With r2SCAN+rVV10, we obtain for CsRbPtTe2 (space group #44) a mean electron mass of 0.58 electron masses. Calculations on YSc5Ir6 (space group #65) with r²SCAN yield a permittivity at 633 nm (ε1) of -9.4 and a permittivity at 633 nm (ε2) of 11. With r²SCAN, we obtain for AgZn (space group Cm) a plasma frequency of 7.55 eV, a rms Fermi velocity of 12.4 ×10⁵ m/s, a resistivity times mean free path of 11.0 ×10⁻¹⁶ Ω m², a lowest plasma frequency of 6.80 eV, a highest plasma frequency of 8.33 eV and a resistivity times mean free path along best axis of 9.09 ×10⁻¹⁶ Ω m². With r2SCAN+U shifted to the HSE06 gap, we obtain for Ca2AlMoO6 (space group #14) a calculated onset above band gap of 0.19 eV, an onset of direct absorption at 10 per μm of 1.96 eV, a direct absorption at 589 nm of 23 per μm and an efficiency of an ideal solar cell 0.5 μm thick by direct absorption of 17.6 %. With r²SCAN, we obtain for Dy4Zn5Ge6 (space group Cmc21) an electrons per atom (filled shells, Ge 4p) of 3.5 and a band centre from the Fermi level (filled shells, Ge 4p) of -3.10 eV. Calculations on Ba2(C2HO4)2(C2O4)·2H2O (space group #14) with r2SCAN+rVV10 yield a distance to the next valence band of 0.00 eV. Calculations on Ba2In6Sn (space group #164) with r²SCAN yield a permittivity at 633 nm (ε1) of -10 and a permittivity at 633 nm (ε2) of 20. With HSE, we obtain for Rb3Ho2ErTe6 (space group #12) (remark: 4f levels left out) a calculated band gap of 1.96 eV.